## cubic BN (space group No. 216), Cr$_\text{B}$, charge -1, spin 2, about Cs symmetry
r2SCAN on HSE06 geometries results
summed spin population Σρ(B): 0.40 electrons
summed spin population Σρ(Cr): 3.15 electrons
summed spin population Σρ(N): 0.46 electrons